Calculated properties

When tetragonal Al4Ga2AgLa (P4/mmm) is calculated with r2SCAN meta-GGA, the root mean square Fermi speed is 0.64 ×10⁶ m/s, the coupling weighted logarithmic mean phonon energy is 14 meV, the coupling weighted root mean square phonon energy is 20 meV, the lambda times mean square phonon energy is 150 meV², the phonon energy below which half of lambda lies is 12 meV and the highest phonon energy is 41 meV.

We ran r2SCAN meta-GGA on tetragonal PbPd2Tm2 (P4/mbm) and found that its root mean square Fermi speed is 0.61 ×10⁶ m/s, its coupling weighted logarithmic mean phonon energy is 8.2 meV, its coupling weighted root mean square phonon energy is 9.9 meV, its lambda times mean square phonon energy is 40 meV², its phonon energy below which half of lambda lies is 8.9 meV and its highest phonon energy is 21 meV.

We ran r2SCAN meta-GGA on tetragonal Au3IrLa2Ge4 (P4mm) and found that its root mean square Fermi speed is 0.69 ×10⁶ m/s, its coupling weighted logarithmic mean phonon energy is 9.8 meV, its coupling weighted root mean square phonon energy is 13 meV, its lambda times mean square phonon energy is 83 meV², its phonon energy below which half of lambda lies is 9.5 meV and its highest phonon energy is 30 meV.

When La3Rh2In3 (C2/m) is calculated with r2SCAN meta-GGA, the root mean square Fermi speed is 0.41 ×10⁶ m/s, the coupling weighted logarithmic mean phonon energy is 9.2 meV, the coupling weighted root mean square phonon energy is 11 meV, the lambda times mean square phonon energy is 56 meV², the phonon energy below which half of lambda lies is 9.2 meV and the highest phonon energy is 25 meV.

We ran r2SCAN meta-GGA on rhombohedral InZr2N (R-3m) and found that its root mean square Fermi speed is 0.50 ×10⁶ m/s, its coupling weighted logarithmic mean phonon energy is 22 meV, its coupling weighted root mean square phonon energy is 30 meV, its lambda times mean square phonon energy is 400 meV², its phonon energy below which half of lambda lies is 21 meV and its highest phonon energy is 63 meV.